DFT results

Ge₄S₂SeTe (Pm, no. 6) ((001) in-plane biaxial strain of +2%, no out-of-plane cell relaxation) was studied in LDA, where its electron effective mass equals 0.18 m₀.
TaK₂SbO₆ (Fm-3m, no. 225) was studied in LDA, where its electron effective mass equals 0.37 m₀.
ordered W₀.₂₅Mo₀.₇₅O₃ (Pm, no. 6) (shear strain of +5.4% between the [100] and [001] directions) was studied in rev-vdW-DF2, where its electron effective mass equals 0.89 m₀.
Within PBEsol, WCd₂ZnN₄ (Pc, no. 7) ((001) biaxial strain, ε = -0.75%) is found to have an electron effective mass of 0.75 m₀.